First-principles data

CsPd2Sb2 (space group I4/mmm, #139) by r²SCAN+rVV10 => magnetic moment per atom 0.00 μ_B/atom